HSE06 predicts that MgCdPb2O4 [P4mm] has a computed E_gap of 2.34 eV.

r2SCAN predicts that delafossite CuRhO2 (-0.8% strain applied along the [1-100] axis) has a mean ε_trans of 0.223 %.

PET-OMat-S (machine-learned potential) gives Hf3P4 [#220] a volume of 17.2 A^3/atom.

r2SCAN+rVV10 gives ordered PbS0.25Se0.25Te0.5 [#6] (remark: doubtful) an electron effective mass m* of 0.21 m0.